| crystal | space group | case | functional | remark | result |
|---|---|---|---|---|---|
| amorphous InGaZnO4 of low density (5.24 g/cm³) | - | O atom (of a hydroxyl; neighbours Zn at 2.15 Å (which has 5 O), In at 2.21 Å (6 O), In at 2.31 Å (5 O); H at 0.967 Å; 0.97 Å from the defect) at interstitial H (charge -1; as a hydroxyl; nearest metals Zn at 2.6 Å, In at 2.7 Å, In at 2.7 Å, Ga at 3.0 Å and Ga at 3.3 Å) | r2SCAN ΔSCF | a learned potential made the glass; metals trap two of the electrons, and in HSE06 such forms are almost never as stable as charge +1; includes a lasting rearrangement of the glass; without the cell's charged background, about 0.2 eV higher per unit of positive charge | O 1s core-level shift (CLS) from the mean O binding energy in the pristine film 1.45 eV |
| bare W(110) versus amorphous SiO2 with 4.1 OH per nm² | - | initial uptake of tricarbonyl(trimethylenemethane)ruthenium after the inhibitor acetic acid (100 Pa; a layer with a one-molecule gap in each cell wherever it stays), precursor at 10 Pa | transition-state theory on optB88-vdW//r2SCAN+rVV10 (no better than guessing on published processes) | r2SCAN+rVV10 missed its lab check on sticking probabilities; first steps on ideal surfaces, not a film's selectivity; one patch of a glass that a learned potential made; the reference surface relaxed to a lower form; the slab has a lower form; this approach missed its lab check on selectivity; uptake on W(110) is rough | decadic logarithm of the uptake rate ratio r(W(110))/r(SiO₂) at 150 °C -16.1 |
| (001)Si/SiO₂ structure (model no. 2) | - | Si atom (bonded to 1 O at 1.69 Å and 3 Si at 2.35 to 2.45 Å; 1.7 Å from the defect's centre; 2.6 Å into the Si from the interface) at a regular Si-Si bond with added S (charge 0; 1.6 Å into the Si from the interface) in a stack | r2SCAN ΔSCF on HSE06 geometries | atoms' shifts narrowly missed their lab check; one small model of the interface; the passivant doesn't stay bonded at the defect; the named bond stays whole, and another breaks; the frozen core made Si's shifts 12% too large in test molecules | Si 2p core-level binding-energy shift ΔEB from the average peak position inside the pristine silicon 1.03 eV |
| bare amorphous Al2O3 | - | reaction Al(CF3COO)3* + 3 H* (on O) → Al vacancy holding 3 H + Al(CF3COO)3(g) at a top Al atom (originally bonded to 3 O), 1.11 nm² cell | rev-vdW-DF2//r2SCAN+rVV10 | not checked against measurements; crowded by its periodic images; one patch of a glass that a learned potential made | energy to desorb the etch product 4.52 eV |
| non-crystalline Ga-Zn oxide of metal composition Ga:Zn = 1:5 | - | Zn atom (neighbours O at 1.89, 1.94 and 2.03 Å; nearest metal Zn at 2.83 Å; 1.94 Å from the defect) at an O vacancy (charge +1; the missing O was bonded to 1 Ga and 2 Zn; nearest metals Ga at 1.8 Å, Zn at 1.9 Å, Zn at 2.0 Å, Zn at 3.2 Å and Ga at 3.2 Å) | HSE06 on r2SCAN geometries | a learned potential made the glass; this form is never the stable one in HSE06 | spin-up minus spin-down s-electron count in the atomic PAW sphere 0.029 electrons; p-projected spin density integrated over the atomic PAW sphere 0.035 electrons; net spin of d character in the atom's projector augmented-wave sphere 0.007 electrons |
| pyridine adsorbed on 4H-SiC(0001), with one OH on each top Si atom | - | molecularly adsorbed at 1.02 per nm² | ωB97M-V//r2SCAN+rVV10 | not checked against measurements; an idealized termination | E_slab+ads − E_slab − E_ads,free -0.50 eV |
| hcp Ru | P63/mmc | r2SCAN structure | LAK | - | ballistic-limit conductance per cross-sectional area, current crossing the (0001) plane 1.69 ×10¹⁵ S/m²; ballistic-limit conductance per cross-sectional area, current crossing the (10-10) plane 1.42 ×10¹⁵ S/m²; ballistic-limit conductance per cross-sectional area, current crossing the (11-20) plane 1.48 ×10¹⁵ S/m²; ballistic-limit conductance per cross-sectional area, current crossing the (10-11) plane 1.63 ×10¹⁵ S/m² |
| amorphous In-Ga oxide (In:Ga = 1:5) | - | O atom (bonded to 1 In and 2 Ga; 2.54 Å from the defect) at interstitial H (charge -1; as H on metal; nearest metals Ga at 1.6 Å, In at 2.5 Å, Ga at 3.0 Å, Ga at 3.2 Å and Ga at 3.5 Å) | DFT (r2SCAN) | not checked against measurements; a learned potential made the glass; usually not the lowest form at this charge; without the cell's charged background, about 0.2 eV higher per unit of positive charge; with the core hole its sign may differ | initial-state O 1s core-level shift (CLS) from the mean O binding energy in the defect-free film -0.16 eV; initial-state oxygen 1s core-electron binding energy minus that of the same atom without the defect -0.07 eV |
| gas-phase reaction SiF2 → SiF + F | - | - | a collision-limit estimate on CCSD(T)//PBE0-D3(BJ) with Lindemann falloff | not checked against measurements | log k upper limit (base 10, k in s⁻¹) at 300 °C and 100 Pa N₂ -48.0 |
| gas-phase reaction TaCl(NH2)4 → TaCl(NH2)3 + NH2 | - | - | a collision-limit estimate on ωB97M-V//PBE0-D3(BJ) | not checked against measurements | log10 k∞ (s⁻¹), upper bound, 200 °C -20.2; log10 k∞ (s⁻¹), upper bound, 300 °C -13.4; log10 k∞ (s⁻¹), upper bound, 400 °C -8.6 |
| orthorhombic (Pca2_1) ZrO₂(001) ferroelectric capacitor with Mo-terminated MoN(0001) electrodes at zero bias | - | 8 cation monolayers, single-domain state, abrupt contacts to NiAs-type MoN strained onto the film, P defined relative to centrosymmetric cubic fluorite | TASK on r2SCAN+rVV10 geometries | the same calculation in r2SCAN+rVV10 missed its lab check; the electrode is strained by up to 7.6%; includes any change in the interface's bonding | electron barrier with polarization pointing away from the electrode minus that with it pointing toward the electrode -0.76 eV |
| beta-Si3N4 | P63/m | As on N's site, in its lowest form at each charge | hybrid DFT (HSE06) | not checked against measurements | relaxation volume (charge state +2, electron reservoir at the VBM) 15.1 Å3; relaxation volume ΔV_rel of the +2 charge state, Fermi energy at the conduction band edge 19.6 Å3; dE_f/dε_∥ ((001) biaxial strain, tension positive, charge state +2, EF = E_VBM) -677 meV/%; ∂E_form/∂ε for [100] uniaxial loading with free lateral relaxation, tensile strain positive, charge +2, Fermi energy at the VBM -195 meV/% |